Calculated properties

1. K2NbRuO6 (Fm-3m), neutral O vacancy, 30-atom cell, from the pure elements: rMS-RPBEl (remark: doubtful: it includes the strain energy of another functional's geometry) formation energy E_f 2.77 eV